First-principles data

formula & space group & case & method & remark & result \\
\hline
θ-aluminum oxide & C2/m & V$_{\mathrm{Al}}$, 4-coordinate Al site, mean Al–O bond length 1.77 Å, spin-only moments 2 μB (charge +1) and 3 μB (charge 0) & HSE & the spin is unsure & transition level above valence band (+1/0) 0.86 eV; transition level below conduction band (+1/0) 5.71 eV \\
first intermediate in the cleavage of the Zr–O bond of the ZrO$_{2}$ cluster model Zr(OH)$_{3}$-OZr(OH)$_{3}$ by HF$_{2}$⁻ in water & - & 6 further explicit waters, etchant at 1 mol/L, a path on which the metal first binds the new group; at this point: with the bond whole and a new group other than water on the metal & B3LYP-D4/C-PCM & - & Zr-O distance (bond to the leaving group) 2.160 Å; Zr-F distance (new bond) 2.063 Å; angle between the new bond and the bond to the leaving group 87 degrees \\
gallium(III) nitride (GaN) & - & Si$_{\mathrm{N}}$, neutral defect, S = 1/2, directionally averaged & HSE06 (partly with r2SCAN force constants) + T-matrix and Boltzmann transport & the same calculation in r2SCAN missed its lab check; leaves out scattering by the defect's spin or reorientation; the change in the bonds probably reaches beyond the atoms calculated; rough, as it's largely extrapolated to long waves; from a small supercell, whose images affect the defect strongly & lattice thermal conductivity at 300 K (1e21 defects/cm³) 21.2 W/(m K) \\
a-In-Ga-O (cation ratio In:Ga = 1:1) & - & O atom (neighbours Ga at 1.97 Å (which has 5 O), In at 2.08 Å (5 O), In at 2.14 Å (5 O), In at 2.33 Å (7 O); 3.69 Å from the defect) at interstitial H (charge -1; as H on metal; nearest metals Ga at 1.8 Å, In at 1.9 Å, In at 3.0 Å, In at 3.6 Å and In at 3.7 Å) & r2SCAN ΔSCF & not checked against measurements; a learned potential made the glass; usually not the lowest form at this charge; includes a lasting rearrangement of the glass; without the cell's charged background, about 0.2 eV higher per unit of positive charge & core-level O 1s binding-energy shift (relative to its element's mean in the defect-free film) -0.67 eV \\